DFT results

1. H-covered Si(111), neutral S atom on Si's site, 1.15 nm² simulation cell: HSE06-D3(BJ)//r2SCAN+rVV10 (remark: r2SCAN+rVV10 missed its lab check) layer-8-to-layer-2 segregation energy, negative if favored 0.02 eV, segregation energy E(L3) − E(L8) -0.02 eV, surface segregation energy from layer 8 with the site's H removed to ½ H₂ in the gas phase (negative if favorable) -1.31 eV